MnCoPd2Pt8 intermetallic (I4mm) was studied in r2SCAN, where its density of states within about 0.4 eV of the Fermi energy equals 1.044 states/eV per atom and its highest spin moment of any atom equals 4.020 μB.